Simulation summary

r2SCAN+rVV10 run on fluorinated monoclinic HfO2(001), with 7.6 bridging F per nm², etch step HBr(g) → Br (on 1 Hf) + H (on 1 O) (HBr splitting its H-Br bond, starting over Hf and O), surface unit cell of 1.06 nm² (remark: not checked against measurements; no saddle was found; the surface is metastable, as it has a lower form) finished: E_a from the initial state of the path = 0.00 eV
r2SCAN+rVV10 run on amorphous Si3N4 with 4.3 NH2 and 4.3 NH per nm², reaction CH3O3S* + H2O → MeSO3H + OH* at a full inhibitor layer of methanesulfonic acid (bound by MeSO3H + NH2* → CH3SO3* + NH3; 3.4 per nm²), 1.16 nm² cell (remark: this method missed its lab check on layers' densities and losses; its edge-sharing tetrahedra may be unusually reactive; one patch of a glass that a learned potential made; the slab has a lower form) finished: energy barrier with respect to the adsorbed state = 1.68 eV, TS energy relative to separated reactants = 1.06 eV, reaction energy with the products still adsorbed, referenced to the separated reactants = -0.54 eV, reaction energy including product desorption, relative to the separated reactants = 0.71 eV, ΔE, separated reactants → separated products, annealed surface = 0.56 eV, byproduct desorption energy, E_des = 1.25 eV
HSE06-D3(BJ)//r2SCAN+rVV10 run on non-crystalline AlF₃, ligand transfer F* + HCl → Cl* + HF, which hands Cl to a top Al atom (originally bonded to 5 F), surface unit cell of 1.39 nm² (remark: r2SCAN+rVV10 missed its lab check on barriers; a higher saddle may lie on the way; one site of one small amorphous model; the barrier may be largely the molecule's release from another site) finished: reaction barrier with respect to the adsorbed reactant = 0.96 eV, TS energy relative to separated reactants = 0.22 eV, E_TS − E_products(ads) = 0.12 eV, overall activation energy with desorption included, taken as the largest climb from any state to a later one = 0.98 eV
rev-vdW-DF2//r2SCAN+rVV10 run on bare TiN(100) surface, reaction [C2H3O2]* + TiCl4 → Cl* + [C2H3O2]TiCl3* at a full inhibitor layer of acetic acid (bound by AcOH → C2H3O2* + ½ H2; 5.6 per nm²), 1.78 nm² surface unit cell (remark: not checked against measurements; an unconfirmed saddle; the adsorbed precursor is ionized, so this holds only at about one per cell) finished: energy barrier with respect to the adsorbed state = 0.63 eV
RPBE//r2SCAN+rVV10 run on otherwise adsorbate-free Si(001)-(2×1) capped by one monolayer of Ge, reaction AsH2* → AsH* + H* (decomposition of an adsorbed fragment; the group's H moves to a surface Ge atom that is three or more bonds from its site, and its As atom bonds to a surface Ge atom that is two bonds from its site) at the two atoms of one dimer (Ge-AsH2 and Ge-H), surface cell area 2.36 nm² (remark: r2SCAN+rVV10 missed its lab check on barriers; a lower path may exist; other bonds change too; the saddle covers only part of the step) finished: barrier height = 1.99 eV
RPBE//r2SCAN+rVV10 run on α-cristobalite SiO2(101) with 4.9 single silanols per nm², reaction O-Mg(C5H5)* + NH3 → O-Mg(NH2)* + CpH (co-reactant's ligand exchange; following O-H* + MgCp2 → O-Mg(C5H5)* + CpH; the grafted Mg is bonded to one O and one OH of the surface), 1.63 nm² cell (remark: r2SCAN+rVV10 missed its lab check on barriers) finished: activation energy with respect to the adsorbed reactant = 1.21 eV, transition state energy with respect to the isolated reactants = 0.60 eV
rev-vdW-DF2//r2SCAN+rVV10 run on bare (110) face of tungsten, reaction Ru(tmm)(CO)3 → C7H5O3Ru* + H* (by C-H scission; Ru(tmm)(CO)3 = tricarbonyl(trimethylenemethane)ruthenium), 1.13 nm² surface unit cell (remark: r2SCAN+rVV10 missed its lab check on barriers; the adsorbed molecule has a nearly broken bond) finished: energy barrier with respect to the adsorbed state = 0.33 eV
r2SCAN+rVV10 run on clean Si(001)-(2×1) surface, reaction BCl3(g) → BCl2* + Cl* (dissociative adsorption; the two halves go to neighbouring atoms of two dimers in one row) at whichever two nearby dimer atoms give the lowest path (bare Si and bare Si), surface cell area 2.36 nm² (remark: this method missed its lab check on barriers; a state with two lone dangling bonds may have a lower, spin-polarized form; no saddle was found; the barrier from the intact adsorbed state is unknown) finished: activation barrier relative to the start of the reaction pathway = 0.00 eV
r2SCAN+rVV10 run on amorphous InGaZnO4 with 6.9 OH per nm², reaction OH* + aniline → NHPh* + H2O, 1.16 nm² cell (remark: this method missed its lab check on barriers; one patch of a glass that a learned potential made; the slab has a lower form) finished: energy barrier with respect to the adsorbed state = 0.73 eV, TS energy relative to separated reactants = -0.55 eV
HSE06-D3(BJ)//r2SCAN+rVV10 run on Ge(110) surface with its remaining dangling bonds terminated by H, reaction SiHCl3(g) → SiCl3* + H* (dissociative adsorption) at two bonded surface atoms (bare Ge and bare Ge), surface cell area 1.36 nm² (remark: r2SCAN+rVV10 missed its lab check on barriers) finished: activation energy with respect to the adsorbed reactant = 0.90 eV, transition state energy with respect to the isolated reactants = 0.33 eV, reverse activation energy = 2.13 eV, energetic span δE, max(E_j − E_i) with state j after state i = 0.90 eV
rev-vdW-DF2//r2SCAN+rVV10 run on otherwise hydrogen-terminated 4H-SiC(0001) surface with steps one bilayer high, reaction SiH2Cl2(g) → SiHCl2* + H* (dissociative adsorption; SiHCl2 goes to the C atom and H to the Si atom) at an atom of a step's edge and a top atom bonded to it (bare C and bare Si), surface cell area 2.62 nm² (remark: r2SCAN+rVV10 missed its lab check on barriers) finished: activation energy with respect to the adsorbed reactant = 0.32 eV, transition state energy with respect to the isolated reactants = -0.29 eV, reverse activation energy = 2.20 eV, energetic span δE, max(E_j − E_i) with state j after state i = 0.32 eV
RPBE//r2SCAN+rVV10 run on bare α-Al2O3(0001), ligand transfer O* + NbF5 → O-NbF4* + F*, which hands F to a top Al atom (originally bonded to 3 O), 1.37 nm² cell (remark: not checked against measurements; a higher saddle may lie on the way) finished: reaction barrier with respect to the adsorbed reactant = -0.03 eV, TS energy relative to separated reactants = -2.53 eV, reverse activation energy = 0.31 eV, highest overall barrier between any state and a later state on the energy profile = 0.00 eV
r2SCAN+rVV10 run on bare rutile TiO2(110), etch step HF(g) → F (on 1 Ti) + H (on 1 O) (HF splitting its H-F bond, starting over Ti and O), 1.15 nm² cell (remark: not checked against measurements; no saddle was found; sensitive to the slab's thickness) finished: E_a from the initial state of the path = 0.00 eV
rev-vdW-DF2//r2SCAN+rVV10 run on clean GaP(110), reaction Te (adatom) + P (top layer) → Te (top layer) + P (adatom) (an adatom's exchange into the top layer), 1.25 nm² cell (remark: not checked against measurements; a lower path may exist) finished: barrier height = 1.75 eV, reverse activation energy = 0.99 eV